Computed values

Crystal & Symmetry & System & Functional & Remark & Result & measured \\
\hline
alpha-GaN & - & interstitial K atom & r2SCAN with HSE06 band edges & - & donor level (0/1+) above E$_v$ 3.17 eV; donor level (0/1+) below E$_c$ 0.03 eV & - \\
LaSbS$_2$Br$_2$ & P2$_1$/c & S on the Br site, site 4e at 0.42 0.12 0.37 & DD-RSH-CAM & - & transition level (1-/1+) above E$_v$ 1.52 eV; transition level (1-/1+) below E$_c$ 1.97 eV & - \\
CuAl$_3$As$_2$Se$_2$ & P$\bar{4}$m2 & C dopant on an As site & DD-RSH-CAM & - & acceptor level (1-/0) above E$_v$ 0.14 eV; acceptor level (1-/0) below E$_c$ 2.30 eV & - \\
orthorhombic RuTe$_2$ & - & N dopant on a Te site & r2SCAN with HSE06 band edges & further charges may be stable & transition level (1-/1+) above E$_v$ 0.72 eV; transition level (1-/1+) below E$_c$ 0.36 eV & - \\
trigonal Li3 Sb2 Sm1 & P3̄m1 & O-for-Sb substitution & r2SCAN with HSE06 band edges & 4f levels left out & donor level (0/1+) above E$_v$ 0.07 eV; donor level (0/1+) below E$_c$ 0.00 eV & - \\
ordered Cd$_{0.2}$Zn$_{0.8}$Se & R3m & Se on the Cd site & r2SCAN with HSE06 band edges & - & double donor level (1+/2+) above E$_v$ 0.16 eV; double donor level (1+/2+) below E$_c$ 1.74 eV; donor level (0/1+) above E$_v$ 0.38 eV; donor level (0/1+) below E$_c$ 1.53 eV; transition level (2-/0) above E$_v$ 1.54 eV; transition level (2-/0) below E$_c$ 0.36 eV & - \\
CuMg$_2$AlSe$_4$ & I$\bar{4}$2m & Se vacancy & r2SCAN with HSE06 band edges & - & transition level (0/2+) above E$_v$ 1.02 eV; transition level (0/2+) below E$_c$ 1.70 eV; acceptor level (1-/0) above E$_v$ 2.34 eV; acceptor level (1-/0) below E$_c$ 0.38 eV & - \\
Cu$_2$AlBS$_4$ & I$\bar{4}$ & Al on the Cu site, site 2a at 0 0 0 & r2SCAN with HSE06 band edges & further charges may be stable & transition level (0/2+) above E$_v$ 1.86 eV; transition level (0/2+) below E$_c$ 1.14 eV; transition level (2-/0) above E$_v$ 2.76 eV; transition level (2-/0) below E$_c$ 0.24 eV & - \\
zinc-blende CdTe & F-43m & Fe on Cd's site & r2SCAN+rVV10 with HSE06 band edges & - & donor level (0/1+) above E$_v$ 0.41 eV; donor level (0/1+) below E$_c$ 1.16 eV & CdTe (F-43m): defect level above the valence band = 0.13 eV (for Fe, donor (0/+), substitutional on cation site) \\
ordered AgIn$_{0.5}$Al$_{0.5}$Te$_2$ & I$\bar{4}$ & Mg dopant on an In site & r2SCAN+rVV10 with HSE06 band edges & - & acceptor level (1-/0) above E$_v$ 0.05 eV; acceptor level (1-/0) below E$_c$ 1.48 eV & - \\
Y$_5$ScN$_6$ & C2/m & O dopant on a N site, site 8j at 0.24 0.34 0.75 & HSE06 & - & donor level (0/1+) above E$_v$ 1.07 eV; donor level (0/1+) below E$_c$ 0.00 eV & - \\
Ba4Ga2O7 & P21/c & N on O's site, site 2a at 0 0 0 & HSE06 & - & triple donor level (2+/3+) above E$_v$ 1.11 eV; triple donor level (2+/3+) below E$_c$ 3.93 eV; acceptor level (1-/0) above E$_v$ 2.04 eV; acceptor level (1-/0) below E$_c$ 3.01 eV & - \\
NaVO$_2$F$_2$ & P2$_1$ & Mo dopant on a vanadium site & r2SCAN with HSE06 band edges & further charges may be stable; Its formation energy is below zero at every Fermi level, so either the crystal takes up this defect in bulk, or a competing phase that would limit it isn't listed & donor level (0/1+) above E$_v$ 2.70 eV; donor level (0/1+) below E$_c$ 1.16 eV & - \\
polar orthorhombic HfO$_2$ & Pca2$_1$ & Ru dopant on a Hf site & HSE06 & - & double acceptor level (2-/1-) above E$_v$ 3.84 eV; double acceptor level (2-/1-) below E$_c$ 2.25 eV; transition level (4-/2-) above E$_v$ 4.81 eV; transition level (4-/2-) below E$_c$ 1.27 eV & - \\
ordered Ge$_{0.5}$Si$_{0.5}$O$_2$ & P3$_1$21 & P dopant on a Si site & r2SCAN with HSE06 band edges & - & transition level (1-/1+) above E$_v$ 5.44 eV; transition level (1-/1+) below E$_c$ 1.07 eV & - \\
ordered Hf$_{0.5}$Zr$_{0.5}$O$_2$ & Cmmm & interstitial H atom & r2SCAN with HSE06 band edges & further charges may be stable & transition level (1-/1+) above E$_v$ 3.96 eV; transition level (1-/1+) below E$_c$ 1.33 eV & - \\
Sc$_4$In$_2$O$_9$ & P$\bar{3}$c1 & interstitial H atom & DD-RSH-CAM & - & transition level (1-/1+) above E$_v$ 5.04 eV; transition level (1-/1+) below E$_c$ 1.47 eV & - \\
Al$_5$As$_3$S$_3$ & Pmm2 & As on the Al site, site 1a at 0 0 0 & HSE06 & further charges may be stable & double donor level (1+/2+) above E$_v$ 0.57 eV; double donor level (1+/2+) below E$_c$ 1.74 eV; donor level (0/1+) above E$_v$ 1.10 eV; donor level (0/1+) below E$_c$ 1.21 eV & - \\
diamond cubic Si & Fd-3m & Zn on Si's site next to interstitial Cr & r2SCAN & - & donor level (0/1+) above E$_v$ 0.29 eV; acceptor level (1-/0) above E$_v$ 0.66 eV & - \\
Rb$_2$PbO$_3$ & Pnma & Al dopant on a Pb site & HSE06 & - & donor level (0/1+) above E$_v$ 1.65 eV; donor level (0/1+) below E$_c$ 1.09 eV; acceptor level (1-/0) above E$_v$ 1.99 eV; acceptor level (1-/0) below E$_c$ 0.75 eV & - \\
rutile GeO$_2$ & - & Si dopant on a Ge site complexed with a N dopant on an O site & HSE06 & N_O–Si_Ge(+4) has rearranged away from the named sites & transition level (0/4+) above E$_v$ 0.80 eV; transition level (0/4+) below E$_c$ 2.94 eV & - \\
LiMg$_2$RuH$_7$ & P6$_3$/mmc & Mg on the Ru site & DD-RSH-CAM & - & transition level (0/2+) above E$_v$ 3.63 eV; transition level (0/2+) below E$_c$ 2.42 eV & - \\
SiAs$_4$Se$_8$ & F$\bar{4}$3m & Se self-interstitial & r2SCAN+rVV10 with HSE06 band edges & - & transition level (0/2+) above E$_v$ 0.42 eV; transition level (0/2+) below E$_c$ 0.61 eV & - \\
MgHg$_2$Te$_3$ & Cc & Hg vacancy, site 4a at 0.0 0.42 1.0 & r2SCAN+rVV10 with HSE06 band edges & further charges may be stable & transition level (0/2+) above E$_v$ 0.02 eV; transition level (0/2+) below E$_c$ 1.03 eV; transition level (2-/0) above E$_v$ 0.34 eV; transition level (2-/0) below E$_c$ 0.71 eV & - \\
Ag3Cu3P2S8 & P1 & Mn on Cu's site, site 1a at 0.49 0.86 0.75 & HSE06 & - & donor level (0/1+) above E$_v$ 1.86 eV; donor level (0/1+) below E$_c$ 0.48 eV; transition level (2-/0) above E$_v$ 2.25 eV; transition level (2-/0) below E$_c$ 0.09 eV & - \\
YCuSe$_2$ & P2/m & Se vacancy, site 2n at 0.26 0.5 0.17 & HSE06 & further charges may be stable & transition level (0/2+) above E$_v$ 0.81 eV; transition level (0/2+) below E$_c$ 0.80 eV & - \\
Ge$_3$O$_4$ & P4$_2$/mbc & F dopant on an O site, site 8g at 0.33 0.83 0.25 & HSE06 & - & transition level (1-/1+) above E$_v$ 2.07 eV; transition level (1-/1+) below E$_c$ 1.11 eV & - \\
ordered K$_{1.5}$Na$_{0.5}$ThO$_3$ & C2/c & O self-interstitial & HSE06 & further charges may be stable & transition level (2-/0) above E$_v$ 3.20 eV; transition level (2-/0) below E$_c$ 2.07 eV & - \\
CdP$_4$ & P2$_1$/c & Si dopant on a P site, site 4e at 0.4 0.6 0.1 & DD-RSH-CAM & - & acceptor level (1-/0) above E$_v$ 0.00 eV; acceptor level (1-/0) below E$_c$ 0.98 eV & - \\
Rb$_3$Tl$_2$I$_5$ & C2/m & Pb dopant on a Tl site & HSE06 & - & donor level (0/1+) above E$_v$ 2.97 eV; donor level (0/1+) below E$_c$ 0.83 eV; acceptor level (1-/0) above E$_v$ 3.05 eV; acceptor level (1-/0) below E$_c$ 0.75 eV; double acceptor level (2-/1-) above E$_v$ 3.65 eV; double acceptor level (2-/1-) below E$_c$ 0.16 eV & - \\
sulvanite Cu3NbS4 & P-43m & interstitial Cu & r2SCAN with HSE06 band edges & - & donor level (0/1+) above E$_v$ 2.00 eV; donor level (0/1+) below E$_c$ 0.63 eV & - \\
ordered Ga$_{0.5}$Al$_{0.5}$N & P3m1 & interstitial H atom & DD-RSH-CAM & - & transition level (1-/1+) above E$_v$ 3.33 eV; transition level (1-/1+) below E$_c$ 1.54 eV & - \\